| Crystal | Symmetry | Case | Theory | Result | experiment |
|---|---|---|---|---|---|
| orthorhombic AuSbSe | Pca2_1, no. 29 | temperature: 300, mass of: Sb, mass: 74.9 | Boltzmann equation in r²SCAN+D4, with Sb's mass set to 74.9 | wave-like tunneling fraction of the lattice thermal conductivity at 300 K from the Boltzmann transport equation in r2SCAN with the mass of one element altered 2.00 %; four-phonon contribution to the total scattering rate of heat-carrying phonons at 300 K with one element's mass modified (BTE, r2SCAN) 15.0 %; phonon MFP at 50% κL accumulation at 300 K from the r2SCAN BTE with the atomic mass of one element modified 37.6 nm; r2SCAN phonon thermal conductivity in the a direction at 300 K from Boltzmann transport theory with one element's mass artificially altered 0.65 W m⁻¹ K⁻¹; r2SCAN lattice thermal conductivity κ_lat in the b direction at 300 K from the Boltzmann transport equation with one element's mass altered 5.49 W m⁻¹ K⁻¹; lattice thermal conductivity along the c axis at 300 K (BTE, r2SCAN, one element's mass modified) 4.86 W m⁻¹ K⁻¹ | - |
| Ho3Au3Sb4 | I-43d | - | DFT (r2SCAN) | λ (r2SCAN, 0.1 holes/atom) 0.87; Allen–Dynes log-average phonon frequency (0.1 holes/atom, r2SCAN) 8.8 meV; Tc (anisotropic, r2SCAN, 0.1 holes/atom) 5.6 K; r2SCAN Tc for p-type doping of 0.1 holes per atom 5.5 K | - |
| MgAl2 | Fd-3m | spin-orbit: if heavy | isotropic Eliashberg theory in r²SCAN | superconducting transition temperature from isotropic Eliashberg theory 0.6 K | - |
| hexagonal Zr5Si3B | P6_3/mcm, no. 193 | (0001) facet | DFT (r2SCAN) | specific surface energy 1.95 J/m² | - |
| orthorhombic Sc5Pd4Si6 | Immm, no. 71 | (123) facet | r²SCAN+rVV10 | specific surface energy 1.79 J/m² | - |
| hexagonal LiCd3 | P6_3/mmc, no. 194 | - | DFT (r2SCAN) | net magnetic moment μ 0.00 Bohr magnetons per atom | - |
| tetragonal LuMoO4 | I4_1/a, no. 88 | - | DFT (r2SCAN) | ΔHf -2.87 eV per atom | - |
| tetragonal YCo2B2 | I4/mmm, no. 139 | - | r²SCAN+rVV10 | net magnetic moment μ 0.00 Bohr magnetons per atom | - |
| monoclinic ordered Ga0.125Al0.875N | Cm, no. 8 | - | hybrid DFT (HSE06) | computed electronic band gap Eg with SOC included 5.23 eV | - |
| orthorhombic Ag2GeTe3 | Imm2, no. 44 | - | r²SCAN+rVV10 | volume per atom 30.8 Å³ per atom | - |
| tetragonal CuZn2BO4 | I-42m, no. 121 | window: 50 130 | hybrid DFT (HSE06) | frequency of the most intense IR-active phonon from 50 to 130 cm⁻¹ with the HSE06 hybrid functional 74 cm^-1; intensity of the strongest IR band between 50 and 130 cm⁻¹ (HSE06) 15 km/mol per formula unit; total IR intensity per unit volume between 50 and 130 cm⁻¹ (HSE06) 0.19 km/mol per Å³; IR intensity ratio I_peak/ΣI (strongest line within 50–130 cm⁻¹ over all lines in the full spectrum, HSE06) 0.00 %; highest Γ-point phonon frequency without LO–TO splitting (HSE06) 886 cm^-1 | - |
| orthorhombic K2S3 | Cmc2_1, no. 36 | - | DFT (r2SCAN) | ρ 2.12 g/cm^3; E_compound − E_competing phases -24 meV/atom; cohesive energy Ec 3.07 eV per atom | density = 2.102 g/cm³ |
| rhombohedral Hf2SiSe2 | R-3m, no. 166 | - | r²SCAN+rVV10 | bulk modulus K 49 GPa | - |
| hexagonal Pt2B | P6_3/mmc, no. 194 | - | rev-vdW-DF2 | volume per atom 12.8 Å³ per atom | - |
| hexagonal perovskite Ba3MgSb2O9 | - | - | a photodiode's simulation (drift-diffusion, with HSE06's gap and AMSET on r²SCAN's bands) | photodiode cut-off frequency 6.4364 GHz; bandwidth × quantum efficiency 6.44 GHz; photodiode saturation current density 1363.9 A/cm²; QE at 213 nm 100 % | - |
| trigonal ordered MoSe0.5S1.5 | P3m1, no. 156 | temperature: 300, mass of: Se, mass: 32.1 | Boltzmann equation in r²SCAN+rVV10, with Se's mass set to 32.1 | wave-like tunneling fraction of the lattice thermal conductivity at 300 K from the Boltzmann transport equation in r2SCAN with the mass of one element altered 0.07 %; four-phonon contribution to the total scattering rate of heat-carrying phonons at 300 K with one element's mass modified (BTE, r2SCAN) 1.9 %; phonon MFP at 50% κL accumulation at 300 K from the r2SCAN BTE with the atomic mass of one element modified 154.0 nm; r2SCAN phonon thermal conductivity in the a direction at 300 K from Boltzmann transport theory with one element's mass artificially altered 93.20 W m⁻¹ K⁻¹; r2SCAN lattice thermal conductivity κ_lat in the b direction at 300 K from the Boltzmann transport equation with one element's mass altered 93.20 W m⁻¹ K⁻¹; lattice thermal conductivity along the c axis at 300 K (BTE, r2SCAN, one element's mass modified) 3.29 W m⁻¹ K⁻¹ | - |
| triclinic Ga2Ge4O11 | P-1, no. 2 | - | a fit to the RPA's screening (on r²SCAN's bands) | range-separation parameter 1.33 Å⁻¹ | - |
| Ba2YFe3O8 | P4/mmm | - | r²SCAN+U | ρ 6.00 g/cm^3; E_compound − E_competing phases 1 meV/atom | - |
| cinnabar-type HgSe | - | - | phonons at Γ and the response to a field (r²SCAN+rVV10) | εs (AMSET input) 23.1; effective POP energy 12 meV | - |
| orthorhombic ordered Mg0.4Zn0.6Se0.2S0.8 | Cmc2_1, no. 36 | - | DFT (r2SCAN) | ion-clamped dielectric constant (r²SCAN) 4.82 | - |
| tetragonal Cd3BeS4 | I-42m, no. 121 | - | hybrid DFT (HSE06) | ΔHf -0.84 eV per atom | - |
| cubic AgZn7 | Fm-3m, no. 225 | - | DFT (r2SCAN) | lowest principal value of ρe-ph at 300 K from r2SCAN with any correction for spin-orbit interaction 7.04 uOhm cm | - |
| γ-In2Se3 | - | - | r²SCAN with independent particles and HSE06's gap, where absorption reaches 1 per μm | photon energy at α = 1 × 10⁴ cm⁻¹ 2.10 eV | - |
| Mg2CdZnO4 | I-42m | - | hybrid DFT (HSE06) | κL along a at 300 K (HSE06, BTE) 27.99 W m⁻¹ K⁻¹; κL along b at 300 K (BTE, HSE06) 27.99 W m⁻¹ K⁻¹; lattice thermal conductivity along the c axis at 300 K (BTE, HSE06) 16.63 W m⁻¹ K⁻¹; phonon mean free path at which the normalized cumulative κL reaches 0.5 (BTE with HSE06, T = 300 K) 87.9 nm; κL,avg (300 K, isotopically pure, BTE, HSE06) 25.63 W m⁻¹ K⁻¹; Γ_4ph/Γ_total of heat-carrying modes (300 K, BTE, HSE06) 6.0 % | - |